| Crystal | Space group | Theory | Result |
|---|---|---|---|
| InTe | R3m | HSE06 + SOC | Seebeck coefficient at zero doping and T = 600 K -60 μV K⁻¹; Seebeck coefficient at zero doping and T = 900 K -69 μV K⁻¹ |
| PbSb₂Te₄ | R3̄m | HSE06 + SOC | S_a (undoped, 300 K) -48 μV K⁻¹; S_a (undoped, 600 K) -29 μV K⁻¹; S_a (undoped, 900 K) -19 μV K⁻¹; undoped c-axis Seebeck coefficient at 300 K 87 μV K⁻¹; undoped c-axis Seebeck coefficient at 600 K 239 μV K⁻¹; undoped c-axis Seebeck coefficient at 900 K 197 μV K⁻¹ |